According to r²SCAN, substitutional Cu on the Si site at the Si-core 90° Shockley partial in the basal plane of hexagonal SiC in P6₃mc, #186 (4H polytype, Burgers vector 1/3⟨1-100⟩, line along ⟨11-20⟩, glide plane (0001), core structure: glide set, with the single-period reconstruction, one defect per 12.3 Å of line) (remark: this method missed its lab check in Si) has a defect–dislocation binding energy at EF = EV + 0.51 eV, positive for attraction of 3.27 eV and a defect–dislocation binding energy at EF = EV + 2.07 eV, positive for attraction of 2.35 eV.
According to r²SCAN, Zn_Ga at the As core of the perfect 60° dislocation in cubic GaAs in F4̄3m, #216 (Burgers vector 1/2⟨110⟩, line along ⟨110⟩, glide plane (111), core structure: glide set, with a 5/7 ring and a single period, one defect per 16.0 Å of line) (remark: this method missed its lab check in Si; includes the potential of a charged line, which depends on the cell) has a defect–dislocation interaction energy at defect charge q = -1, with attraction counted as positive of 0.26 eV.
According to r²SCAN, Ni substituting for In at the P core of the Lomer edge dislocation in cubic InP in F4̄3m, #216 (Burgers vector 1/2⟨110⟩, line along ⟨110⟩, glide plane (001), core structure: 5/7 ring, one defect per 16.7 Å of line) (remark: this method missed its lab check in Si; the crystal between the cell's cores is strongly sheared) has a defect–dislocation interaction energy at defect charge q = 0, with attraction counted as positive of 0.81 eV.
According to HSE06 on r2SCAN geometries, W_Si at the 60° perfect dislocation in cubic Si in Fd3̄m, #227 (Burgers vector 1/2⟨110⟩, line along ⟨110⟩, glide plane (111), core structure: glide set, with a 5/7 ring and its core atoms paired along the line, one defect per 15.4 Å of line) (remark: the same calculation in r2SCAN missed its lab check) has a defect–dislocation interaction energy at defect charge q = 0, with attraction counted as positive of 1.11 eV.
At the HSE06 on r2SCAN geometries level, substitutional Sc on the Ga site at a perfect basal ⟨a⟩ screw dislocation in hexagonal GaN in P6₃mc, #186 (Burgers vector 1/3⟨11-20⟩, line along ⟨11-20⟩, core structure: shuffle set, in the middle of a six-membered ring, one defect per 12.7 Å of line) (remark: the same calculation in r2SCAN missed its lab check in Si) shows a defect–dislocation interaction energy at defect charge q = 0, with attraction counted as positive of 0.99 eV.
At the r²SCAN level, Al on Cd's site at the Te core of the Frank partial of interstitial type in CdTe in F-43m (Burgers vector 1/3⟨111⟩, line along ⟨110⟩, fault plane (111), lowest core structure found, one defect per 18.5 Å of line) (remark: this method missed its lab check in Si; includes the potential of a charged line, which depends on the cell) shows a defect–dislocation binding energy at EF = EV + 0.27 eV, positive for attraction of 0.39 eV and a defect–dislocation binding energy at EF = EV + 1.13 eV, positive for attraction of 1.04 eV.
At the r²SCAN level, Cd substituting for Al at the Al core of a 90° Shockley partial in cubic AlSb in F4̄3m, #216 (Burgers vector 1/6⟨112⟩, line along ⟨110⟩, glide plane (111), core structure: glide set, with the double-period reconstruction, one defect per 17.5 Å of line) (remark: this method missed its lab check in Si; includes the potential of a charged line, which depends on the cell) shows a defect–dislocation binding energy at EF = EV + 0.31 eV, positive for attraction of 0.68 eV and a defect–dislocation binding energy at EF = EV + 0.85 eV, positive for attraction of 0.07 eV.
At the RPBE on PBEsol geometries level, Rh_Mo at a ⟨100⟩-type edge dislocation in cubic Mo in Im3̄m, #229 (⟨100⟩(011) slip system, dislocation line along ⟨011⟩, one defect every 8.9 Å along the dislocation) (remark: the same calculation in r2SCAN missed its lab check in other metals) shows a defect–dislocation binding energy, positive for attraction of 1.33 eV.
According to HSE06 on r2SCAN geometries, interstitial O at the threading mixed (a+c) dislocation in hexagonal AlN in P6₃mc, #186 (b = (1/3)⟨11-23⟩, u = [0001], gliding on (11̄00), lowest-energy core of those found, linear defect density 1/(10.0 Å)) (remark: the same calculation in r2SCAN missed its lab check in Si; may not be converged with the cell's size) has a defect–dislocation binding energy at EF = EV + 1.35 eV, positive for attraction of 4.52 eV and a defect–dislocation binding energy at EF = EV + 4.15 eV, positive for attraction of 5.57 eV.
At the PBEsol level, interstitial W at the ⟨100⟩ edge dislocation in W in Im-3m (Burgers vector ⟨100⟩, line along ⟨011⟩, glide plane (011), one defect per 8.9 Å of line) (remark: the same calculation in r2SCAN missed its lab check; may not be converged with the cell's size) shows a defect–dislocation binding energy, positive for attraction of 11.15 eV.
According to r²SCAN, Ni on Ge's site at the 90° Shockley partial in Ge in Fd-3m (Burgers vector 1/6⟨112⟩, line along ⟨110⟩, glide plane (111), core structure: glide set, with the single-period reconstruction, one defect per 16.1 Å of line) (remark: this method missed its lab check in Si; the clean core has a lower form, which was corrected for) has a defect–dislocation binding energy at EF = EV + 0.02 eV, positive for attraction of 1.09 eV and a defect–dislocation binding energy at EF = EV + 0.25 eV, positive for attraction of 1.06 eV.
According to r²SCAN, substitutional Si on the Sb site at the Ga-core 90° Shockley partial in cubic GaSb in F4̄3m, #216 (Burgers vector 1/6⟨112⟩, line along ⟨110⟩, glide plane (111), core structure: glide set, with the double-period reconstruction, one defect per 17.3 Å of line) (remark: this method missed its lab check in Si; only the best place tried, as it's hardly bound or is repelled; includes the potential of a charged line, which depends on the cell) has a defect–dislocation interaction energy at defect charge q = -1, with attraction counted as positive of -0.21 eV.
According to r²SCAN, interstitial N at the 30° Shockley partial in C in Fd-3m (Burgers vector 1/6⟨112⟩, line along ⟨110⟩, glide plane (111), core structure: glide set, with its core atoms paired along the line, one defect per 10.1 Å of line) (remark: this method missed its lab check in Si) has a defect–dislocation binding energy at EF = EV + 0.07 eV, positive for attraction of 4.85 eV and a defect–dislocation binding energy at EF = EV + 4.16 eV, positive for attraction of 5.24 eV.
According to r2SCAN on PBEsol geometries, Fe solute substituting for Ta at the screw dislocation with Burgers vector 1/2⟨111⟩ in cubic Ta in Im3̄m, #229 (Burgers vector b = 1/2⟨111⟩, ξ = ⟨111⟩, linear defect density of 1 per 8.5 Å) (remark: this method missed its lab check; only the best place tried, as it's hardly bound or is repelled) has a defect–dislocation binding energy, positive for attraction of 0.08 eV.
According to RPBE on PBEsol geometries, Mg on Nb's site at the 1/2⟨111⟩ screw dislocation in Nb in Im-3m (Burgers vector 1/2⟨111⟩, line along ⟨111⟩, one defect per 8.5 Å of line) (remark: the same calculation in r2SCAN missed its lab check in other metals) has a defect–dislocation binding energy, positive for attraction of 0.03 eV.
According to dielectric-dependent r2SCAN hybrid on r2SCAN geometries, P substituting for B at the B core of a 90° Shockley partial in cubic BAs in F4̄3m, #216 (Burgers vector 1/6⟨112⟩, line along ⟨110⟩, glide plane (111), core structure: glide set, with the double-period reconstruction, one defect per 13.5 Å of line) (remark: the same calculation in r2SCAN missed its lab check in Si; includes the potential of a charged line, which depends on the cell) has a defect–dislocation interaction energy at defect charge q = +2, with attraction counted as positive of 2.45 eV.